crystal & case & functional & remark & result \\
\hline
low-cristobalite SiO2(101) (single-silanol coverage: 4.9 nm⁻²) & band of the bend of OH bonded to Si (the 3rd highest in wavenumber of 3 such; one mode per cell) at the reacting site after the step O-H* + SiMe2(NMe2)2 → O-SiMe2(NMe2)* + HNMe2, in-plane cell area of 1.6 nm² & r2SCAN+rVV10 & such values missed their lab check in r2SCAN+rVV10; the product may have lower forms & harmonic vibrational frequency 928 1/cm; harmonic wavenumber ν̃ of the deuterated analogue (D instead of H) 673 1/cm \\
4H-SiC(11-20) surface with all other sites capped by H & band of the Si-H stretch of SiH3 bonded to C (mixed with the Si-H stretch of SiH bonded to three C; the lower in wavenumber of 2 such; 2 modes per cell) at the reacting site after the step SiH4(g) → SiH3* + H* (at two bonded surface atoms (bare Si and bare C)), in-plane cell area of 1.1 nm² & rev-vdW-DF2 & the product may have lower forms & intensity-weighted band centre (harmonic) 2120 1/cm \\
β-Si3N4(0001) with 6.0 NH2 and 6.0 NH per nm² & band of the antisymmetric Mo-F stretch of F bonded to Mo (mixed with the wag of NH2 bonded to Si; motion of the slab's own bonds; 5 modes per cell) at the reacting site before the step N-MoF5* + N2H4 → N-MoF4(NHNH2)* + HF (earlier: MoF6 binds at N-H and loses F as HF; one surface proton had also moved), 1.5 nm² cell & rev-vdW-DF2 & such values missed their lab check in r2SCAN+rVV10; less sure, as it couples to atoms that were held & intensity-weighted band centre (harmonic) 533 1/cm \\
dimerized Si(100) slab (2×1 reconstruction, one terminal H per dimer atom) & band of the C-C stretch of CH3 bonded to C (mixed with the wag of CH2 bonded to C and Si; one mode per cell) at the reacting site after the step Si-H* + Si(nPr)(OMe)3 → Si-Si(nPr)(OMe)2* + MeOH, in-plane cell area of 1.2 nm² & DFT (PBEsol) & the product may have lower forms & harmonic vibrational frequency 1029 1/cm \\
A-La2O3 & H in an interstitial position, charge +1, Cs symmetry, local vibrational mode: the highest of 3, mainly a stretch of O-H & RPBE at r2SCAN's lattice & the structure may be metastable in r2SCAN; rough, as the stretch pulls hard on its neighbours & harmonic frequency 3375 1/cm \\
monoclinic HfO2 & defect pair of H in an interstitial position and H in an interstitial position, charge 0, C1 symmetry, local vibrational mode: the 3rd highest of 4, a rattling of H2 mixed with its rotation, which is far from harmonic & PBEsol at r2SCAN's lattice & - & harmonic frequency 1053 1/cm \\
sapphire (Al2O3) & C in an interstitial position, charge 0, C1 symmetry, local vibrational mode: the 2nd highest of 2, an asymmetric Al-C-Al stretch & HSE06 at r2SCAN's lattice & its lab check passed, but had no case like this & harmonic frequency 964 1/cm \\
AlN(10-10), with one NH2 on each top Al and one H on each top N & band of the antisymmetric deformation of CH3 bonded to N (mixed with the antisymmetric deformation of CH3 bonded to C; scissor of CH2 bonded to C and N; 7 modes per cell) at the reacting site after the step N-H* + Hf(NEtMe)4 → N-Hf(NEtMe)3* + HNEtMe, 0.9 nm² cell & DFT (PBEsol) & the product may have lower forms & intensity-weighted band centre (harmonic) 1415 1/cm \\
rhombohedral LaAlO3 & H in an interstitial position, charge +1, C1 symmetry, local vibrational mode: the highest of 3, mainly a stretch of O-H & RPBE at r2SCAN's lattice & rough, as the stretch pulls hard on its neighbours & harmonic frequency 3214 1/cm \\
bare Ru(0001) & band of the symmetric N-H stretch of NH2 bonded to N and Ru (one mode per cell) at the reacting site after the step N2H4 → NHNH2* + H* (N2H4 dissociates at a bond to H), 1.0 nm² cell & DFT (PBEsol) & such values missed their lab check in r2SCAN+rVV10; the product may have lower forms & harmonic vibrational frequency 3254 1/cm \\
otherwise hydrogen-terminated Ge(110) surface & band of the bend of GeH bonded to three Ge (6 modes per cell) at the reacting site after the step Si2H6(g) → Si2H5* + H* (at two bonded surface atoms (bare Ge and bare Ge)), in-plane cell area of 1.4 nm² & rev-vdW-DF2 & the product may have lower forms & intensity-weighted band centre (harmonic) 543 1/cm \\
gaseous Ir(NO)⁻ & doublet, anion of: nitrosyliridium & ωB97X-D3(BJ) & - & harmonic frequency ω_1 (of 3 modes, lowest first) 278 1/cm; harmonic frequency ω_2 (of 3 modes, lowest first) 714 1/cm; harmonic frequency ω_3 (of 3 modes, lowest first) 1694 1/cm \\